SrMnAuP (#129) by r2SCAN => density of states at the Fermi energy including spin-orbit interaction 0.38 per eV per atom